DFT results

Calculations on VWCrN3 (P3m1) (on the lattice of TaWCrN3) with LDA (remark: doubtful: the result may owe much to the strain of another method's geometry) yield a magnetic moment of 0.29 μB per atom. Calculations on AgBiSCl2 (Cmcm, orthorhombic) with PBEsol+D3(BJ) yield a calculated smallest direct gap of 0.906 eV.